Within HSE06, a (001)-oriented surface of NiTaGe (Pnma) (10.7 Å thick) is found to have a density of states within about 0.2 eV of the Fermi level of 0.478 states/eV per atom.
Within MACE-MPA-0 (machine-learned potential), LuY₃LaP₅ (Cm) is found to have an elastic Debye temperature of 382.4 K.
Cu₃AlNi (Cm) was studied in r²SCAN, where its volume equals 11.8 Å³/atom.
A neutral vanadium vacancy in VTa₅C₃ (P3m1) (36-atom simulation cell, with respect to the elemental phases) was studied in HSE06 (remark: doubtful: it includes the strain energy of another functional's geometry), where its defect formation energy equals 5.00 eV.
A (100)-oriented surface of AuZr₈ (I4/mmm) (9.5 Å thick) was studied in mBEEF, where its density of states within about 0.2 eV of the Fermi level equals 1.271 states/eV per atom.
Within HSE06, a neutral sodium vacancy (site 1 of 5) in NiNa₄TeO₆ (P1̄) (48-atom simulation cell) is found to have a theoretical widest gap near the Fermi level of 2.744 eV, a theoretical gap between filled and empty levels of 0.457 eV, a net spin moment of the cell of 7 μB and a largest spin moment on one atom of 1.731 μB.
A neutral oxygen vacancy (site 2 of 3) in CoGeO₃ (C2/c) (40-atom simulation cell, with respect to the elemental phases) was studied in PBEsol, where its defect formation energy equals 2.96 eV.
Co₃Si₇ (Im3̄m) was studied in MACE-MPA-0 (machine-learned potential), where its bulk modulus equals 165 GPa.
SnCsF₂Br (Cm) was studied in HSE06 (remark: doubtful), where its mean electron mass equals 0.87 m_e.
A neutral aluminum vacancy in BiAl₂SbO₈ (Cmmm) (24-atom simulation cell) was studied in HSE06, where its theoretical widest gap near the Fermi level equals 0.820 eV, its theoretical gap between filled and empty levels equals 0.421 eV, its net spin moment of the cell equals 3 μB and its largest spin moment on one atom equals 0.690 μB.
Within r2SCAN+rVV10, tin on the indium site (site 8 of 8) in GaIn₄Mg₂ (P1) (1 out of 16) is found to have a density of states within about 0.4 eV of the Fermi level of 0.381 states/eV per atom.
Within r²SCAN, IrScBaO₆ (P312) is found to have a net moment of 0.22 μB/atom.
Neutral carbon in an interstitial position in GaFeZr₄ (P4/mcc) (24-atom simulation cell) was studied in PBEsol, where its density of states within about 0.4 eV of the Fermi level equals 1.123 states/eV per atom.
Within HSEsol, PdLa₂As (Cmcm) is found to have a density of states within about 0.2 eV of the Fermi level of 0.554 states/eV per atom.
A slab model of the (110) surface of Pd₃Ca₂ (around 9 Å in thickness) was studied in r²SCAN, where its work function equals 3.54 eV.
A neutral yttrium vacancy in Ni₄Sc₃Y (R3̄m) (32-atom simulation cell) was studied in HISS, where its density of states within about 0.4 eV of the Fermi level equals 0.492 states/eV per atom.